DFT results

Formula; Symmetry; Theory; Result
Zr4GaC2P; P-6m2; r²SCAN; "interband contribution to ε_2 at 0.5 eV 13; interband contribution to ε_2 at 0.75 eV 18; interband contribution to ε_2 at 1 eV 20; interband contribution to ε_2 at 1.25 eV 20; interband contribution to ε_2 at 1.5 eV 20; interband contribution to ε_2 at 2 eV 15"
Ta5Ru6Rh; Immm; r²SCAN; "interband contribution to ε_2 at 0.5 eV 55; interband contribution to ε_2 at 0.75 eV 36; interband contribution to ε_2 at 1 eV 30; interband contribution to ε_2 at 1.25 eV 30; interband contribution to ε_2 at 1.5 eV 25; interband contribution to ε_2 at 2 eV 31"
Ca2Rh4Ga3Sn; P-4m2; r²SCAN; "interband contribution to ε_2 at 3 eV 7.6; interband contribution to ε_2 at 5 eV 4.6"
BaInSn; Imm2; r²SCAN; "interband contribution to ε_2 at 0.5 eV 20; interband contribution to ε_2 at 0.75 eV 19; interband contribution to ε_2 at 1 eV 19; interband contribution to ε_2 at 1.25 eV 25; interband contribution to ε_2 at 1.5 eV 27; interband contribution to ε_2 at 2 eV 21"